DFT results

clean ruthenium (0001) surface, reaction RuO4 → RuO3* + O* at a full inhibitor layer of ethanethiol (bound by EtSH → C2H5S* + ½ H2; 6.3 per nm²), 1.57 nm² slab cell, gas phase at 10 Pa
functional: transition-state theory on r²SCAN+rVV10
remark: not checked against measurements; each molecule is taken to wait as the bound ion; from a constrained structure, not a true saddle; the adsorbed precursor is ionized, so this holds only at about one per cell; the inhibitors move aside, over an unknown barrier; the rate leaves out the wait in a deeper state, so may be far too fast; the top may be a constrained point on the way into the layer; with estimated vibrations
log10 A (s⁻¹), reaction from the adsorbed state, 250 °C: 11.2
base-10 logarithm of the unimolecular rate constant from the adsorbed state in s⁻¹ at 250 °C: 1.8

bare Cu(111), reaction [C6H4N3]* + Ru(tmm)(CO)3 → [C6H4N3]Ru(tmm)(CO)2* + CO (Ru(tmm)(CO)3 = tricarbonyl(trimethylenemethane)ruthenium) at a full inhibitor layer of benzotriazole (bound by benzotriazole → C6H4N3* + ½ H2; 4.7 per nm²), less one molecule per cell,, 1.48 nm² cell, gas at 10 Pa
functional: transition-state theory on r²SCAN+rVV10
remark: not checked against measurements; with estimated vibrations
log10 A (s⁻¹), reaction from the adsorbed state, 250 °C: 12.6
base-10 logarithm of the unimolecular rate constant from the adsorbed state in s⁻¹ at 250 °C: -6.0
log10 of the pre-exponential of the product desorption step in s⁻¹ at 250 °C: 14.5

amorphous MoO3 with 4.1 OH per nm² (a model of molybdenum's native oxide), reaction O-[C4H12NSi]* + Ru(EtCp)2 → O-Ru(EtCp)* + [C4H12NSi]EtCp (Ru(EtCp)2 = bis(ethylcyclopentadienyl)ruthenium) at a full inhibitor layer of bis(dimethylamino)dimethylsilane (bound by SiMe2(NMe2)2 + H* → SiC4H12N* + C2H7N; 2.0 per nm²), 1.46 nm² cell, gas at 10 Pa
functional: transition-state theory on r²SCAN+rVV10
remark: not checked against measurements; a structure isn't fully relaxed; from a constrained structure, not a true saddle; one patch of a glass that a learned potential made; with estimated vibrations
log10 A (s⁻¹), reaction from the adsorbed state, 250 °C: 13.6
base-10 logarithm of the unimolecular rate constant from the adsorbed state in s⁻¹ at 250 °C: -14.6

disordered RuO2/Ru(0001) with 3.8 OH nm⁻², a stand-in for ruthenium's native oxide, reaction O-H* + Ru(EtCp)2 → O-Ru(EtCp)* + EtCpH (Ru(EtCp)2 = bis(ethylcyclopentadienyl)ruthenium) at a full inhibitor layer of butanethiol (bound by BuSH + OH* → C4H9S* + H2O; 3.8 per nm²), less one molecule per cell,, 1.57 nm² slab cell, gas phase at 10 Pa
functional: transition-state theory on r²SCAN+rVV10
remark: not checked against measurements; a spectator ligand has slipped on or left its metal; an unconfirmed saddle; one patch of a glass that a learned potential made; the reference layer relaxed to a lower form; with estimated vibrations
log10 A (s⁻¹), reaction from the adsorbed state, 250 °C: 12.6
base-10 logarithm of the unimolecular rate constant from the adsorbed state in s⁻¹ at 250 °C: -22.3

clean tungsten (110) surface, reaction Mo(cht)(CO)3 → Mo(cht)(CO)2* + CO* (Mo(cht)(CO)3 = tricarbonyl(cycloheptatriene)molybdenum) at a full inhibitor layer of aniline (bound by aniline → C6H6N* + ½ H2; 2.7 per nm²), 1.48 nm² slab cell, gas phase at 10 Pa
functional: transition-state theory on r²SCAN+rVV10
remark: not checked against measurements; from a constrained structure, not a true saddle; with estimated vibrations
log10 A (s⁻¹), reaction from the adsorbed state, 250 °C: 9.7
base-10 logarithm of the unimolecular rate constant from the adsorbed state in s⁻¹ at 250 °C: 12.4
log10 of the back-reaction rate constant in s⁻¹ at 250 °C: 4.7
log10 of forward reaction events per site per second at 250 °C, disregarding the reverse reaction: 4.1

clean (100)-oriented TiN surface, reaction NiCp2 → Ni(C5H5)* + C5H5* (NiCp2 = bis(cyclopentadienyl)nickel) at a full inhibitor layer of butanethiol (bound by BuSH → C4H9S* + ½ H2; 5.6 per nm²), 1.78 nm² slab cell, gas phase at 10 Pa
functional: transition-state theory on r²SCAN+rVV10
remark: not checked against measurements; from a constrained structure, not a true saddle; the inhibitors move aside, over an unknown barrier; the reference layer relaxed to a lower form; with estimated vibrations
log10 A (s⁻¹), reaction from the adsorbed state, 250 °C: 12.9
base-10 logarithm of the unimolecular rate constant from the adsorbed state in s⁻¹ at 250 °C: -52.2

amorphous HfO2 surface with an OH density of 6.7 nm⁻², reaction O-[C3H9Si]* + InMe3 → O-InMe2* + [C3H9Si]Me (InMe3 = trimethylindium) at a full inhibitor layer of (dimethylamino)trimethylsilane (bound by SiMe3(NMe2) + H* → SiC3H9* + C2H7N; 2.5 per nm²), less one molecule per cell,, 1.19 nm² slab cell, gas phase at 10 Pa
functional: transition-state theory on r²SCAN+rVV10
remark: not checked against measurements; one patch of a glass that a learned potential made; with estimated vibrations
log10 A (s⁻¹), reaction from the adsorbed state, 250 °C: 13.2
base-10 logarithm of the unimolecular rate constant from the adsorbed state in s⁻¹ at 250 °C: -10.4

amorphous Ta2O5 with 4.7 OH per nm², carrying the product of Mo(cht)(CO)3 → Mo(cht)(CO)2* + CO, reaction Mo(cht)(CO)2* + H2 → MoH(CO)2(cht·H)* (with further changes of bonds), 1.27 nm² cell, gas at 10 Pa
functional: transition-state theory on r²SCAN+rVV10
remark: not checked against measurements; a higher saddle may lie on the way; one patch of a glass that a learned potential made; other bonds change too; the slab has a lower form
log10 A (s⁻¹), reaction from the adsorbed state, 250 °C: 11.4
base-10 logarithm of the unimolecular rate constant from the adsorbed state in s⁻¹ at 250 °C: -3.9

amorphous SiO2 with 4.1 OH per nm², reaction Ru(tmm)(CO)3 → Ru(tmm)(CO)2* + CO (Ru(tmm)(CO)3 = tricarbonyl(trimethylenemethane)ruthenium) at a full inhibitor layer of (dimethylamino)dimethyl(octyl)silane (bound by SiMe2(nOct)(NMe2) + H* → SiC10H23* + C2H7N; 2.8 per nm²), 1.45 nm² cell, gas at 10 Pa
functional: transition-state theory on r²SCAN+rVV10
remark: not checked against measurements; from a constrained structure, not a true saddle; one patch of a glass that a learned potential made; the slab has a lower form; with estimated vibrations
log10 A (s⁻¹), reaction from the adsorbed state, 250 °C: 11.9
base-10 logarithm of the unimolecular rate constant from the adsorbed state in s⁻¹ at 250 °C: -28.0

bare C54-TiSi2(001) slab, reaction HfCp(OMe)3 → Hf(C5H5)(OMe)2* + OMe* (HfCp(OMe)3 = (cyclopentadienyl)trimethoxohafnium), 1.57 nm² slab cell, gas phase at 10 Pa
functional: transition-state theory on r²SCAN+rVV10
remark: this method missed its lab check on sticking probabilities; other bonds change too; the slab has a lower form
log10 A (s⁻¹), reaction from the adsorbed state, 250 °C: 12.5
base-10 logarithm of the unimolecular rate constant from the adsorbed state in s⁻¹ at 250 °C: 7.7

amorphous Al2O3 surface with an OH density of 7.2 nm⁻², reaction [C6H5FN]* + MoCl5 → Cl* + [C6H5FN]MoCl4 at a full inhibitor layer of FC6H4NH2 (bound by FC6H4NH2 + OH* → C6H5NF* + H2O; 3.6 per nm²), less one molecule per cell,, 1.11 nm² slab cell, gas phase at 10 Pa
functional: transition-state theory on r²SCAN+rVV10
remark: not checked against measurements; from a constrained structure, not a true saddle; one patch of a glass that a learned potential made; the products lie above the transition state; the slab has a lower form; with estimated vibrations
log10 A (s⁻¹), reaction from the adsorbed state, 400 °C: 13.2
base-10 logarithm of the unimolecular rate constant from the adsorbed state in s⁻¹ at 400 °C: 5.2

Si0.5Ge0.5(100)-(2×1) with the dangling bond of each dimer atom saturated by one H, reaction Si-H* + SiH3Cl → Si-Cl* + SiH4, 1.22 nm² slab cell, gas phase at 10 Pa
functional: transition-state theory on r²SCAN+rVV10
remark: this method missed its lab check on sticking probabilities; one random arrangement of the alloy; with estimated vibrations
log10 A (s⁻¹), reaction from the adsorbed state, 250 °C: 12.4
base-10 logarithm of the unimolecular rate constant from the adsorbed state in s⁻¹ at 250 °C: -3.6

amorphous WO3 with 4.1 OH per nm² (a model of tungsten's native oxide) on which MoO2Br2 has reacted with a surface O-H* to give O-MoO2Br* and HBr, reaction MoO2Br* + H2 → MoHOBr(OH)*, 1.46 nm² slab cell, gas phase at 10 Pa
functional: transition-state theory on r²SCAN+rVV10
remark: not checked against measurements; one patch of a glass that a learned potential made; with estimated vibrations
log10 A (s⁻¹), reaction from the adsorbed state, 250 °C: 10.1
base-10 logarithm of the unimolecular rate constant from the adsorbed state in s⁻¹ at 250 °C: -3.2

wz-CoO(0001) with 5.7 bridging OH nm⁻², as a model of the native oxide on cobalt, reaction O-[C3H9Si]* + Ru(EtCp)2 → O-Ru(EtCp)* + [C3H9Si]EtCp (Ru(EtCp)2 = bis(ethylcyclopentadienyl)ruthenium) at a full inhibitor layer of (dimethylamino)trimethylsilane (bound by SiMe3(NMe2) + H* → SiC3H9* + C2H7N; 2.8 per nm²), less one molecule per cell,, 1.40 nm² slab cell, gas phase at 10 Pa
functional: transition-state theory on r²SCAN+rVV10
remark: not checked against measurements; a higher saddle may lie on the way; from a constrained structure, not a true saddle; with estimated vibrations
log10 A (s⁻¹), reaction from the adsorbed state, 250 °C: 12.6
base-10 logarithm of the unimolecular rate constant from the adsorbed state in s⁻¹ at 250 °C: -27.2